DFT results

| formula | system | theory | remark | result |
|---|---|---|---|---|
| hydroxylated monoclinic ZrO2(-111) facet bearing 4.5 bridging OH groups per square nanometer | reaction O-H* + HfCl4 → O-HfCl3* + HCl at a full inhibitor layer of bis(dimethylamino)dimethylsilane (bound by SiMe2(NMe2)2 + H* → SiC4H12N* + C2H7N; 2.3 per nm²), less one molecule per cell,, 1.33 nm² slab cell, gas phase at 10 Pa | transition-state theory on HSE06-D3(BJ)//r²SCAN+rVV10 | not checked against measurements; with estimated vibrations | Arrhenius activation energy of the reaction from the adsorbed state at 250 °C 1.08 eV; log10 of the forward rate constant from the adsorbed state (s⁻¹) at 250 °C 2.7; log10 of the backward rate constant (s⁻¹) at 250 °C 8.0; Ea,des of the gaseous product at 250 °C (Arrhenius) 0.33 eV; log10 of the desorption rate constant of the gaseous product in s⁻¹ at 250 °C 12.1; log10 of the probability of reaction per gas-surface collision at 250 °C 0.0 |
| bare Ru(0001) surface | reaction Ru(EtCp)2 → C14H17Ru* + H* (by C-H scission; Ru(EtCp)2 = bis(ethylcyclopentadienyl)ruthenium) at a full inhibitor layer of thiophene (bound by thiophene → C4H4S*; 2.5 per nm²), less one molecule per cell,, 1.57 nm² slab cell, gas phase at 10 Pa | transition-state theory on r²SCAN+rVV10 | not checked against measurements; an unconfirmed saddle; with estimated vibrations | Arrhenius activation energy of the reaction from the adsorbed state at 250 °C 0.43 eV; log10 of the frequency factor for reaction of the adsorbed molecule in s⁻¹ at 250 °C 12.8; log10 of the forward rate constant from the adsorbed state (s⁻¹) at 250 °C 8.7; log10 of the backward rate constant (s⁻¹) at 250 °C 9.5; log10 of the probability of reaction per gas-surface collision at 250 °C 0.0 |
| bare W(110) surface | reaction Mo(PhEt)2 → C16H19Mo* + H* (by C-H scission; Mo(PhEt)2 = bis(ethylbenzene)molybdenum) at a full inhibitor layer of butanal (bound by butanal → C4H7O* + ½ H2; 4.0 per nm²), 1.48 nm² slab cell, gas phase at 10 Pa | transition-state theory on rev-vdW-DF2//r²SCAN+rVV10 | not checked against measurements; with estimated vibrations | Arrhenius activation energy of the reaction from the adsorbed state at 250 °C 1.84 eV; log10 of the forward rate constant from the adsorbed state (s⁻¹) at 250 °C -6.1; log10 of the backward rate constant (s⁻¹) at 250 °C 5.0; log10 of the probability of reaction per gas-surface collision at 250 °C -19.2 |
| bare Mo(110) surface | reaction Ti(NMe2)4 → C8H23N4Ti* + H* (by C-H scission; Ti(NMe2)4 = tetrakis(dimethylamido)titanium), 1.12 nm² slab cell, gas phase at 10 Pa | transition-state theory on optB88-vdW//r²SCAN+rVV10 | r2SCAN+rVV10 missed its lab check on sticking probabilities | Arrhenius activation energy of the reaction from the adsorbed state at 250 °C 0.34 eV; log10 of the forward rate constant from the adsorbed state (s⁻¹) at 250 °C 9.9; log10 of the backward rate constant (s⁻¹) at 250 °C 1.4; log10 of the probability of reaction per gas-surface collision at 250 °C 0.0 |
| fully H-covered 4H-SiC(0001) with one adatom on each top Si site | reaction Si-H* + aniline → Si-NHPh* + H2, 0.98 nm² slab cell, gas phase at 10 Pa | transition-state theory on r²SCAN+rVV10 | this method missed its lab check on sticking probabilities; on the hexagonally stacked one of this polytype's two terraces | Arrhenius activation energy of the reaction from the adsorbed state at 250 °C 1.94 eV; log10 of the frequency factor for reaction of the adsorbed molecule in s⁻¹ at 250 °C 11.3; log10 of the forward rate constant from the adsorbed state (s⁻¹) at 250 °C -7.4; log10 of the backward rate constant (s⁻¹) at 250 °C -9.5; log10 of the probability of reaction per gas-surface collision at 250 °C -20.4 |
| a-HfO2 (6.7 OH/nm²) after dissociative adsorption of MoCl5 into MoCl4* and Cl* | reaction MoCl4* + H2 → MoHCl3* + HCl, 1.19 nm² slab cell, gas phase at 10 Pa | transition-state theory on rev-vdW-DF2//r²SCAN+rVV10 | not checked against measurements; one patch of a glass that a learned potential made | Arrhenius activation energy of the reaction from the adsorbed state at 250 °C 1.06 eV; log10 of the forward rate constant from the adsorbed state (s⁻¹) at 250 °C 0.4; log10 of the backward rate constant (s⁻¹) at 250 °C 10.7; Ea,des of the gaseous product at 250 °C (Arrhenius) 0.36 eV; log10 of the desorption rate constant of the gaseous product in s⁻¹ at 250 °C 11.6; log10 of the probability of reaction per gas-surface collision at 250 °C -13.3 |
| amorphous Al2O3 with 7.2 OH per nm² | reaction [C4H10O3P]* + Ru(tmm)(CO)3 → [C4H10O3P]Ru(tmm)(CO)2* + CO (Ru(tmm)(CO)3 = tricarbonyl(trimethylenemethane)ruthenium) at a full inhibitor layer of butylphosphonic acid (bound by BuPO3H2 + OH* → PC4H10O3* + H2O; 5.4 per nm²), less one molecule per cell,, 1.11 nm² cell, gas at 10 Pa | transition-state theory on optB88-vdW//r²SCAN+rVV10 | not checked against measurements; one patch of a glass that a learned potential made; the reference layer relaxed to a lower form; the slab has a lower form; with estimated vibrations | Arrhenius activation energy of the reaction from the adsorbed state at 250 °C 1.53 eV; log10 of the forward rate constant from the adsorbed state (s⁻¹) at 250 °C -2.8; log10 of the backward rate constant (s⁻¹) at 250 °C 11.2; Ea,des of the gaseous product at 250 °C (Arrhenius) 0.39 eV; log10 of the desorption rate constant of the gaseous product in s⁻¹ at 250 °C 11.3; log10 of the probability of reaction per gas-surface collision at 250 °C -13.9 |
| amorphous SiO2 with 4.1 OH/nm² | reaction O-H* + Ru(acac)2(CO)2 → O-Ru(acac)(CO)2* + Hacac (Ru(acac)2(CO)2 = bis(acetylacetonato)dicarbonylruthenium) at a full inhibitor layer of (dimethylamino)trimethylsilane (bound by SiMe3(NMe2) + H* → SiC3H9* + C2H7N; 2.8 per nm²), less one molecule per cell,, 1.45 nm² slab cell, gas phase at 10 Pa | transition-state theory on rev-vdW-DF2//r²SCAN+rVV10 | not checked against measurements; crowded by its periodic images; from a constrained structure, not a true saddle; one patch of a glass that a learned potential made; the slab has a lower form; the top may be a constrained point on the way into the layer; with estimated vibrations | Arrhenius activation energy of the reaction from the adsorbed state at 250 °C 1.60 eV; log10 of the forward rate constant from the adsorbed state (s⁻¹) at 250 °C -4.4 |